Simulation summary

Compound	Space group	Method	Remark	Total energy with respect to the Pmm2 configuration with 54% unlike-atom pairs [meV atom⁻¹]
Mg3Zn5Te8	Pm	rSCAN	doubtful: it includes the strain energy of another functional's geometry	-2.877